DFT-LDA gives B1 Cu2 K1 N2 (I4/mmm) a volumetric mass density of 5.075 g/cc, a nearest-neighbor distance averaged over all atoms of 1.830 Å, a lattice parameter along the a axis of 3.769 Å, a lattice parameter c of 9.445 Å and an average distance from the Cu site to its 4 nearest neighbors of 2.141 Å. vdW-DF-cx gives PtSe (P63/mmc) an electronic DOS in a window of about ±0.2 eV centered on the Fermi energy of 0.550 states/eV per atom. SevenNet-l3i5 (machine-learned potential) predicts that Ge2 Hf1 O8 Si1 (Pmmm) has a bulk modulus B of 221 GPa. DFT (PBE) predicts that Ru5GeSi2 (P2/m) (-1% biaxial strain in the (100) plane) has an E_strain of 3.002 meV atom⁻¹ and a mean in-plane stress σ_∥ (positive = tensile) of -3.674 GPa. PET-OMat-S+D3(BJ) (machine-learned potential) gives Ga1 In3 Se4 (P3m1) (-3% (0001) biaxial strain, out-of-plane dimension fixed) a lowest optical phonon frequency at Γ (imaginary shown as negative) of 19.68 1/cm. r2SCAN meta-GGA predicts that δ-TaN (Fm-3m) has a mean carrier speed at the Fermi energy of 10.77 10⁵ m/s. GW (G0W0 from PBE) gives Al1 Ga1 In1 N3 (P3m1) a calculated E_g^dir of 1.533 eV. DFT (PBE) gives Al1 Cs1 O4 Si1 (P6_3) a calculated band gap of 4.8 eV. TPSS predicts that Ta2AsP (Imm2) (-2.25% biaxial strain in the (001) plane, other dimensions held) (remark: doubtful) has an electronic DOS in a window of about ±0.2 eV centered on the Fermi energy of 0.126 states/eV per atom. optB88-vdW predicts that ZrTi6PtSi8 (Pm) (+1.5% uniaxial strain along [001]) has an electronic DOS in a window of about ±0.4 eV centered on the Fermi energy of 0.523 states/eV per atom. DFT (PBEsol) gives Li2 O6 Sb1 Ta1 (R3) a formation energy per atom of -2.2 eV per atom. DFT (PBE) gives AuBi4 (Ccce) (on the lattice of AuSn4) a nearest-neighbor distance averaged over all atoms of 2.936 Å and an average distance from the Bi site to its 4 nearest neighbors of 3.005 Å. DFT (PBEsol) predicts that Mg2SiO4 (P-3m1) (+3% biaxial strain in the (10-10) plane) has a calculated E_g^dir of 4.337 eV. In the lab, unstrained Mg2SiO4 (forsterite, Pnma) shows a band gap of 8.7 eV (300 K, normal-incidence specular reflectance). DFT (PBE) gives rock-salt AgCl a calculated E_g^dir of 2.906 eV. When AgCl (Fm-3m) is measured, the smallest direct gap is 5.15 eV. DFT (PBE) predicts that GaFeO3 (R32) (-1.2% biaxial strain in the (11-20) plane) (remark: not the ground state) has an average volume per atom of 10 Å3/atom. PBE+D3(BJ) gives Al1 As4 B3 (P-6m2) a hole effective mass m_h* harmonically averaged over directions of 0.464 m0.